Computed values

DFT-r2SCAN predicts that Gd12Ga4O23 (Pm) (remark: the magnetic order is undecided) has a magnetic moment of 0.72 μB per atom. r2SCAN+rVV10 gives Cs8PdI6 (111) (I4/mmm) a surface energy γ of 0.20 J/m². DFT-r2SCAN predicts that Cs2Ga2TeSe3 (P1) has a formation energy per atom of -1.09 eV atom⁻¹. DFT-r2SCAN predicts that Ta35WN18 (P1) has an incompressibility of 301 GPa.